First-principles data

Crystal; Space group; System; Method; Remark; Result
4H-SiC; P63mc; Au on C's site, on the 2b site with 4 Si neighbours at a mean 1.88 Å, in the growth that favours it most, with chemical potentials relative to the elements of -0.02 eV for Au and -0.59 eV for C; r2SCAN with HSE06 band edges; "not converged with the cell's size; an unsure finite-size correction; not checked against measurements"; formation energy (charge +3, Fermi level at VBM) 1.74 eV
cubic aluminum phosphide; -; Cr interstitial defect (Cr_i), under the most favourable growth conditions for the dopant, Δμ_Cr = -0.06 eV relative to the elemental phase; r2SCAN with HSE06 band edges; "a lower state may be missing; not checked against measurements"; "formation energy (charge +2, Fermi level at VBM) -0.07 eV; formation energy (charge +1, Fermi level at VBM) 0.20 eV; formation energy with the Fermi level at midgap 1.34 eV"
anatase TiO2; I41/amd; Fe on Ti's site, in the growth that favours it most, with chemical potentials relative to the elements of -2.59 eV for Fe and -7.8 eV for Ti; r2SCAN with HSE06 band edges; "not converged with the cell's size; not checked against measurements"; formation energy (charge -2, Fermi level at VBM) 6.26 eV
bixbyite indium oxide; Ia-3; B substitutional on In (B_In), 24d site, 6 oxygen neighbours, average distance 2.19 Å, growth conditions that minimize the formation energy, with boron at -2.19 eV and indium at -0.02 eV relative to the pure elements; r2SCAN with HSE06 band edges; not checked against measurements; "formation energy (charge +3, Fermi level at VBM) 0.13 eV; formation energy (charge +2, Fermi level at VBM) 0.71 eV; formation energy (charge 0, Fermi level at VBM) 2.72 eV; formation energy with the Fermi level at midgap 2.72 eV"
FeSi-type RuSi; P213; interstitial O, in the growth that favours it most, with chemical potentials relative to the elements of -3.87 eV for O; r2SCAN with HSE06 band edges; "an unsure finite-size correction; a lower state may be missing; not checked against measurements"; "formation energy (charge 0, Fermi level at VBM) 4.68 eV; formation energy with the Fermi level at midgap 4.68 eV"
YAG (YAG); -; As substitutional on O (As_O), chemical potentials referenced to the elemental phases; hybrid DFT (HSE06); "an unsure finite-size correction; not checked against measurements"; formation energy (charge +5, Fermi level at VBM) -4.42 eV
B-tantalum pentoxide; -; Pt interstitial defect (Pt_i), under the most favourable growth conditions for the dopant, Δμ_Pt = 0 eV relative to the elemental phase; r2SCAN with HSE06 band edges; "not converged with the cell's size; a lower state may be missing; an unsure finite-size correction; not checked against measurements"; formation energy (charge +6, Fermi level at VBM) -8.21 eV
2H-tungsten disulfide; P63/mmc; Ti substitutional on W (Ti_W), best-case growth conditions for incorporation, μ_Ti = -3.15 eV and μ_W = -1.33 eV with the elemental standard states as zero; r2SCAN+rVV10 with HSE06 band edges; not checked against measurements; "formation energy (charge 0, Fermi level at VBM) 0.94 eV; formation energy (charge -1, Fermi level at VBM) 1.29 eV; formation energy (charge -2, Fermi level at VBM) 2.14 eV; formation energy with the Fermi level at midgap 0.50 eV"
magnesium oxide; -; Ce substitutional on Mg (Ce_Mg), best-case growth conditions for incorporation, μ_Ce = -0.3 eV and μ_Mg = -0.03 eV with the elemental standard states as zero; r2SCAN with HSE06 band edges; "an unsure finite-size correction; not checked against measurements"; "formation energy (charge +2, Fermi level at VBM) -4.67 eV; formation energy with the Fermi level at midgap 1.87 eV"
ScAl7N8; Cm; interstitial W, an ordered alloy, with the pure elements as reservoirs; hybrid DFT (HSE06); "a lower state may be missing; a hybrid suits this metal reservoir poorly; not checked against measurements"; "formation energy (charge +1, Fermi level at VBM) 5.78 eV; formation energy (charge 0, Fermi level at VBM) 9.92 eV"
zincblende GeSi; -; Sb substitutional on Ge (Sb_Ge), best-case growth conditions for incorporation, μ_Sb = 0 eV and μ_Ge = 0 eV with the elemental standard states as zero; r2SCAN with HSE06 band edges + a hydrogenic model with r2SCAN's band mass; not checked against measurements; formation energy (charge 0, Fermi level at VBM) 1.35 eV
germanium; -; W interstitial defect (W_i), under the most favourable growth conditions for the dopant, Δμ_W = 0 eV relative to the elemental phase; r2SCAN with HSE06 band edges; "an unsure finite-size correction; a lower state may be missing; not checked against measurements"; "formation energy (charge +1, Fermi level at VBM) 4.84 eV; formation energy (charge 0, Fermi level at VBM) 5.29 eV; formation energy (charge -1, Fermi level at VBM) 6.37 eV; formation energy with the Fermi level at midgap 5.22 eV"
α-silicon nitride; -; La substitutional on Si (La_Si), Wyckoff position 6c, coordinated by 4 N at an average distance of 1.74 Å, most favourable growth conditions, Δμ_La = -3.27 eV and Δμ_Si = -1.6 eV relative to the elemental phases; r2SCAN with HSE06 band edges; "not converged with the cell's size; an unsure finite-size correction; not checked against measurements"; formation energy (charge +3, Fermi level at VBM) 4.20 eV
2H-MoSe2; P63/mmc; Y on Mo's site, in the growth that favours it most, with chemical potentials relative to the elements of -5.57 eV for Y and -2.27 eV for Mo; r2SCAN+rVV10 with HSE06 band edges; not checked against measurements; "formation energy (charge +1, Fermi level at VBM) 3.60 eV; formation energy (charge 0, Fermi level at VBM) 3.48 eV; formation energy (charge -1, Fermi level at VBM) 3.82 eV; formation energy (charge -2, Fermi level at VBM) 4.59 eV; formation energy (charge -3, Fermi level at VBM) 5.85 eV; formation energy with the Fermi level at midgap 3.13 eV"
CdI2-type hafnium disulfide; -; Nb substitutional on Hf (Nb_Hf), best-case growth conditions for incorporation, μ_Nb = -3.17 eV and μ_Hf = -4.91 eV with the elemental standard states as zero; r2SCAN+rVV10 with HSE06 band edges; not checked against measurements; "formation energy (charge +1, Fermi level at VBM) -0.44 eV; formation energy (charge 0, Fermi level at VBM) 0.67 eV; formation energy (charge -1, Fermi level at VBM) 2.07 eV; formation energy with the Fermi level at midgap 0.49 eV"
HfZrO4; P21; As on O's site, an ordered alloy, on the 2a site with 2 Zr + 1 Hf + 1 O neighbours at a mean 2.21 Å, with the pure elements as reservoirs; hybrid DFT (HSE06); not checked against measurements; formation energy (charge -1, Fermi level at VBM) 12.56 eV
ZnInGaO4; R3m; interstitial Ta, in the growth that favours it most, with chemical potentials relative to the elements of -3.48 eV for Ta; r2SCAN with HSE06 band edges; "a lower state may be missing; an unsure finite-size correction; not checked against measurements"; formation energy (charge +3, Fermi level at VBM) -2.32 eV
alpha-Al2O3; R-3c; interstitial Cl, in the growth that favours it most, with chemical potentials relative to the elements of -1.2 eV for Cl; r2SCAN with HSE06 band edges; "a lower state may be missing; the guest may have taken a host atom's site; not checked against measurements"; "formation energy (charge +1, Fermi level at VBM) 7.26 eV; formation energy (charge -1, Fermi level at VBM) 14.96 eV; formation energy with the Fermi level at midgap 10.90 eV"
alpha-arsenic triselenide; -; In substitutional on As (In_As), Wyckoff site 4e with 3 Se neighbors at an average distance of 2.42 Å, under the growth conditions most favorable to the defect, Δμ_In = -1.33 eV and Δμ_As = 0 eV relative to the elemental phases; r2SCAN+rVV10 with HSE06 band edges; "a lower state may be missing; not checked against measurements"; "formation energy (charge -1, Fermi level at VBM) 2.50 eV; formation energy (charge -2, Fermi level at VBM) 4.30 eV"
aluminum nitride; -; Zn substitutional on Al (Zn_Al), best-case growth conditions for incorporation, μ_Zn = 0 eV and μ_Al = -2.23 eV with the elemental standard states as zero; r2SCAN with HSE06 band edges; not checked against measurements; "formation energy (charge -1, Fermi level at VBM) 3.85 eV; formation energy with the Fermi level at midgap 1.05 eV"
gallium phosphide; -; O substitutional on P (O_P), best-case growth conditions for incorporation, μ_O = -3.37 eV and μ_P = -0.88 eV with the elemental standard states as zero; r2SCAN with HSE06 band edges; not checked against measurements; "formation energy (charge +1, Fermi level at VBM) 1.11 eV; formation energy (charge 0, Fermi level at VBM) 2.40 eV; formation energy (charge -1, Fermi level at VBM) 4.01 eV; formation energy with the Fermi level at midgap 2.24 eV"
Al7 Ga1 N8; Cm; Fe substitutional on Ga (Fe_Ga), atomically ordered alloy, growth limit most favourable to defect formation, iron and gallium chemical potentials of -0.09 and -0.27 eV, respectively, measured from the elements; r2SCAN with HSE06 band edges; "the defect may not keep this charge in a larger cell; an unsure finite-size correction; not checked against measurements"; formation energy (charge +3, Fermi level at VBM) 0.38 eV
zincblende cadmium sulfide; F-43m; As substitutional on S (As_S), best-case growth conditions for incorporation, μ_As = -0.1 eV and μ_S = -1.38 eV with the elemental standard states as zero; r2SCAN with HSE06 band edges + a polaron self-interaction correction; not checked against measurements; "formation energy (charge 0, Fermi level at VBM) 1.22 eV; formation energy with the Fermi level at midgap 1.22 eV"
tellurantimony (antimony telluride); -; Sn substitutional on Sb (Sn_Sb), best-case growth conditions for incorporation, μ_Sn = -0.58 eV and μ_Sb = -0.33 eV with the elemental standard states as zero; r2SCAN+rVV10 with HSE06 band edges + a hydrogenic model with r2SCAN's band mass; "an unsure finite-size correction; not checked against measurements"; formation energy (charge 0, Fermi level at VBM) 0.02 eV